[LDA] zirconium nitride (ZrN) in P6_3/mmc, No. 194, point defect V_{N}^0, 36-atom cell: density of states within about 0.4 eV of the Fermi level = 0.288 states/eV per atom
[LAK] Ti2Zn5Rh in I4/mmm, No. 139: density of states within about 0.4 eV of the Fermi level = 0.718 states/eV per atom
[PBEsol] Co3NiGeSi3 in R3, No. 146: density of states within about 0.4 eV of the Fermi level = 0.353 states/eV per atom
[PBE] ZrNi4Zn in F-43m: density of states within about 0.4 eV of the Fermi level = 0.684 states/eV per atom